Computed values

compound, symmetry, method, result
AlAs3GaIn, "P3m1, trigonal", PBEsol, lowest optical phonon at the zone centre (negative if imaginary) 43.94 cm⁻¹
Al6CuRu2, "C2/m, monoclinic", PET-MAD-S 1.6 (machine-learned potential), lowest optical phonon at the zone centre (negative if imaginary) 87.96 cm⁻¹
NiPdSi2, "Pmn21, orthorhombic", PET-OMat-S (machine-learned potential), lowest optical phonon at the zone centre (negative if imaginary) 101.2 cm⁻¹
CaMgO4, "P21/c, monoclinic", PBEsol, lowest optical phonon at the zone centre (negative if imaginary) 100.0 cm⁻¹; mean electronic relative permittivity 3.308; long-wavelength refractive index (mean over directions) 1.819
LaLiSb2, "P4/nmm, tetragonal", SevenNet-0 (machine-learned potential), lowest optical phonon at the zone centre (negative if imaginary) 37.84 cm⁻¹
ordered Hf0.4Zr0.6N, "Immm, orthorhombic", PET-OMat-S (machine-learned potential), lowest optical phonon at the zone centre (negative if imaginary) 109.8 cm⁻¹
InO3Sc, "R3c, rhombohedral", MACE-MPA-0 (machine-learned potential), lowest optical phonon at the zone centre (negative if imaginary) 135.2 cm⁻¹
HfMoN2, "P-6m2, hexagonal", PET-OMAD-S (machine-learned potential), lowest optical phonon at the zone centre (negative if imaginary) 123.5 cm⁻¹
ClHLi2, "R-3m, rhombohedral", PET-MAD-S 1.6 (machine-learned potential), lowest optical phonon at the zone centre (negative if imaginary) 178.7 cm⁻¹
Ni2AuAg, C2/m, PET-OMat-S (machine-learned potential), lowest optical phonon at the zone centre (negative if imaginary) 106.5 cm⁻¹
YScN2, P4/mmm, PBE, lowest optical phonon at the zone centre (negative if imaginary) -154.4 cm⁻¹
PdNiAu2, P4/mmm, EAM (force field), lowest optical phonon at the zone centre (negative if imaginary) 68.77 cm⁻¹
CHf4N3, "C2/m, monoclinic", PBE, lowest optical phonon at the zone centre (negative if imaginary) 117.0 cm⁻¹
BiLu2P, "R-3m, rhombohedral", MACE-MPA-0 (machine-learned potential), lowest optical phonon at the zone centre (negative if imaginary) 87.95 cm⁻¹
CoNiGeSi, P21/m, PBEsol, lowest optical phonon at the zone centre (negative if imaginary) 123.9 cm⁻¹
TiMoGe2, P-6m2, PBE, lowest optical phonon at the zone centre (negative if imaginary) 115.8 cm⁻¹